{"formula": "MnNiPdO6", "sg": "P312", "xc": "MS2", "calculated band gap [eV]": 1.23}
{"formula": "Hf2SnVSe8", "sg": "P3m1", "xc": "MS1", "net magnetic moment [μB per atom]": 0.09}
{"formula": "SnZn4SSe4", "sg": "R3m", "xc": "DFT (r2SCAN)", "remark": "without LO-TO splitting", "highest zone-center phonon frequency [cm⁻¹]": 286}
{"formula": "ordered Zn0.75Hg0.25S", "sg": "P-43m", "xc": "PET-OMat-S (machine-learned potential)", "mean lattice thermal conductivity at 300 K [W/(m K)]": 4.705, "mean lattice thermal conductivity at 300 K with a single isotope of each element [W/(m K)]": 4.849}
{"formula": "YTl2BiSe2S2", "sg": "P2/m", "xc": "SevenNet-0 (machine-learned potential)", "transverse speed of sound in a polycrystal [km/s]": 1.512, "elastic Debye temperature [K]": 164.6}
{"formula": "TaPd", "sg": "P4/nmm", "case": "-1.6% axial strain in the [100] direction", "xc": "DFT (r2SCAN)", "calculated band gap [eV]": 0.00}
{"formula": "Ga4NP2Sb", "sg": "P3m1", "case": "uniaxial strain ∥ [1-100]: +2%, transverse dimensions constant", "xc": "MACE-MPA-0 (machine-learned potential)", "lowest optical phonon at the zone centre (negative if imaginary) [cm⁻¹]": 42.49}
{"formula": "SrCu2SiSSe3", "sg": "P1", "xc": "DFT (r2SCAN)", "volume [Å³ per atom]": 22.7}
{"formula": "V6CuPd", "sg": "Pm-3", "xc": "DFT (r2SCAN)", "remark": "doubtful", "resistivity at 300 K [μΩ cm]": 169.8}
{"formula": "HfAuNiZn", "sg": "F-43m", "xc": "DFT (r2SCAN)", "remark": "without LO-TO splitting", "highest zone-center phonon frequency [cm⁻¹]": 155}
{"formula": "cadmium dolomite (Cd0.5Mg0.5CO3)", "xc": "DFT (PBEsol)", "lowest optical phonon at the zone centre (negative if imaginary) [cm⁻¹]": 131.0, "mean electronic relative permittivity": 3.150, "long-wavelength refractive index (mean over directions)": 1.775, "birefringence (extraordinary less ordinary index)": -0.231}
{"formula": "MgAl2S4", "sg": "R-3m", "xc": "rev-vdW-DF2", "lattice constant a [Å]": 3.701, "lattice constant c [Å]": 36.65, "density [g/cm³]": 2.366, "mean distance to the nearest neighbour [Å]": 2.274}